Computed values

r2SCAN ΔSCF on r2SCAN+rVV10 geometries run on hydroxylated w-ZnO(0001) with a bridging OH coverage of 5.6 nm⁻², surface O atom (bonded to H and 2 Zn; accepting an H bond from N; 0.3 Å above the adsorbate-free surface's top heavy atom; one of 2 alike) beside intact adsorbed aniline, areal coverage of 0.92 per square nanometer (remark: the slab has an unscreened polarization field; a bond of the surface opens) finished: final-state component of the O 1s CLS (referenced to the substrate line) = 1.03 eV